DFT-r2SCAN gives a (001)-oriented SrMg2Au surface [Cmcm] (Mg-terminated, with SrAu beneath) a work function of 3.3 eV.
DFT-HSE06 predicts that the (100) surface of TlPrMo2O8 [P4/nnc] (ending in 2 O over 2 O and TlPrMo2, from the bulk band edges) (remark: 4f levels left out) has an ionization potential of 8.1 eV.
DFT-r2SCAN gives a dilute Fe dopant in C54 titanium disilicide (remark: it replaces Ti; with a chemical potential of -1.59 eV for the replaced atom) a heat of solution from its element of 0.36 eV.
r2SCAN+U predicts that the (01-12) surface of ilmenite-type MnGeO3 [R-3] (ending in O over O and Mn) has a moment within spheres of topmost atoms (Mn) of 4.08 μB.
DFT-r2SCAN gives the (011) surface of KNH2SO3 [Pbcm] (ending in H over N, H (out of HO), O (out of HO), O, S, O and 2 K, from the bulk band edges) an ionization potential of 6.3 eV.
DFT-HSE06 predicts that a (001)-oriented ordered In0.75Ga0.25Sb surface [I-42m] (terminated by a half-occupied layer of In, with 2 Sb beneath, from the bulk band edges) has an ionization potential of 4.5 eV.
r2SCAN with HSE06 band edges predicts that a missing oxygen atom (V_{O}) in cubic dysprosium(III) oxide (growth conditions giving the lowest defect formation energy) has a formation energy with Fermi level in mid gap of -1.10 eV.
r2SCAN with HSE06 band edges predicts that ordered Ga0.5Al0.5N [Pmc2_1] has a p type limit above valence band of 0.30 eV and a n type limit below conduction band of -0.49 eV.
DFT-r2SCAN gives a (0001)-oriented Pt2ZnAl2 surface [P-3m1] (Al-terminated, with Pt beneath) an outer atoms move out from slab middle (Al) of -0.13 Å.
r2SCAN+rVV10 predicts that a (101)-oriented Sc4GeTe4 surface [C2/m] (Sc4GeTe4-terminated, with Sc4GeTe4 beneath) has a surface energy of 0.6 J/m2.
DFT-r2SCAN gives a (10-2)-oriented LaGeS3 surface [P2_1/c] (S-terminated, with La beneath) a calculated gap at face of 2.31 eV.
DFT-r2SCAN predicts that a (110)-oriented Sr6Pt(CN2)2N3 surface [P2_12_12] (terminated by 2 Sr, with N, C, Sr, N, 2 N, N, Sr, C, N, 2 Sr, Sr, N, Sr, N and N beneath, from the bulk band edges) has an electron affinity of 2.3 eV.